Calculated properties

Calculations on the initial uptake of tetrakis(dimethylamido)hafnium after the inhibitor (dimethylamino)trimethylsilane (100 Pa; a layer with a one-molecule gap in each cell wherever it stays) on bare W(110) versus amorphous Si3N4 with 4.3 F and 4.3 NH per nm² (precursor pressure at the surface 10 Pa) with transition-state theory on r2SCAN+rVV10 (no better than guessing on published processes) (remark: this method missed its lab check on sticking probabilities; first steps on ideal surfaces, not a film's selectivity; one patch of a glass that a learned potential made; the slab has a lower form; this approach missed its lab check on selectivity; uptake on W(110) may be too high) yield a log10 of the uptake rate on W(110) over that on fluorinated Si3N4 (150 °C) of 0.7, a log10 of the uptake rate on W(110) over that on fluorinated Si3N4 (250 °C) of 2.4 and a log10 of the uptake rate on W(110) over that on fluorinated Si3N4 (350 °C) of 3.6.